{"formula": "amorphous HfO2 with 6.7 F per nm²", "case": "Cl atom (bonded to Hf; one of 3 alike) of intact adsorbed HfCl4, coverage 0.84 per nm²", "xc": "PBEsol ΔSCF on r2SCAN+rVV10 geometries", "remark": "its lab check passed, but had no case like this; one small patch, and a learned potential made the glass; the surface is metastable, as it has a lower form; a bond of the surface opens", "Cl 2p3/2 core ionization energy (relative to the vacuum level of the surface with no adsorbate, calibrated using one experimental peak) [eV]": 204.08}